First-principles data

Crystal & Symmetry & Theory & Remark & Result \\
\hline
intermetallic Dy4NiGa12 & Im-3m, no. 229 & r2SCAN & metallic, and in good metals electrons carry most of the heat & Wiedemann–Franz electronic thermal conductivity at 300 K 28 W/(m K); K/μ 1.45; compressional wave velocity 4.47 km s⁻¹; transverse speed of sound 2.68 km s⁻¹; average sound speed v_avg 2.96 km s⁻¹; Debye temperature (ΘD) 336 K; κL,min 0.79 W/(m K) \\
intermetallic TiW & P2_1/m, no. 11 & r2SCAN & metallic, and in good metals electrons carry most of the heat & Wiedemann–Franz electronic thermal conductivity at 300 K 31 W/(m K); K/μ 2.89; compressional wave velocity 4.94 km s⁻¹; transverse speed of sound 2.40 km s⁻¹; average sound speed v_avg 2.70 km s⁻¹; Debye temperature (ΘD) 318 K; κL,min 0.85 W/(m K) \\
scandium tin nitride (Sc3SnN) & Pm-3m, no. 221 & r2SCAN & metallic, and in good metals electrons carry most of the heat & Wiedemann–Franz electronic thermal conductivity at 300 K 22 W/(m K); K/μ 1.40; compressional wave velocity 6.69 km s⁻¹; transverse speed of sound 4.05 km s⁻¹; average sound speed v_avg 4.48 km s⁻¹; Debye temperature (ΘD) 513 K; κL,min 1.2 W/(m K) \\
ScPd3Al2 & P4/mmm & r2SCAN & metallic, and in good metals electrons carry most of the heat & Wiedemann–Franz electronic thermal conductivity at 300 K 56 W/(m K); K/μ 3.09; compressional wave velocity 5.32 km s⁻¹; transverse speed of sound 2.53 km s⁻¹; average sound speed v_avg 2.85 km s⁻¹; Debye temperature (ΘD) 341 K; κL,min 0.94 W/(m K) \\
intermetallic SrNiCu2 & R3m, no. 160 & r2SCAN & metallic, and in good metals electrons carry most of the heat & Wiedemann–Franz electronic thermal conductivity at 300 K 110 W/(m K); K/μ 2.31; compressional wave velocity 4.26 km s⁻¹; transverse speed of sound 2.23 km s⁻¹; average sound speed v_avg 2.50 km s⁻¹; Debye temperature (ΘD) 278 K; κL,min 0.68 W/(m K) \\
scandium ruthenium germanide (Sc4Ru7Ge6) & Im-3m, no. 229 & r2SCAN & metallic, and in good metals electrons carry most of the heat & Wiedemann–Franz electronic thermal conductivity at 300 K 7.7 W/(m K); K/μ 2.08; compressional wave velocity 5.90 km s⁻¹; transverse speed of sound 3.20 km s⁻¹; average sound speed v_avg 3.57 km s⁻¹; Debye temperature (ΘD) 424 K; κL,min 1.1 W/(m K) \\
intermetallic TiRuRh2 & P4/mmm, no. 123 & r2SCAN & metallic, and in good metals electrons carry most of the heat & Wiedemann–Franz electronic thermal conductivity at 300 K 42 W/(m K); K/μ 2.06; compressional wave velocity 6.34 km s⁻¹; transverse speed of sound 3.44 km s⁻¹; average sound speed v_avg 3.84 km s⁻¹; Debye temperature (ΘD) 475 K; κL,min 1.3 W/(m K) \\
CuAg2SiS4 & I-4, no. 82 & r2SCAN & metallic, and in good metals electrons carry most of the heat & Wiedemann–Franz estimate of the electron thermal conductivity in PBEsol at 300 K 5.5 W/(m K); K/μ 4.23; compressional wave velocity 4.57 km s⁻¹; transverse speed of sound 1.94 km s⁻¹; average sound speed v_avg 2.19 km s⁻¹; Debye temperature (ΘD) 240 K; κL,min 0.63 W/(m K) \\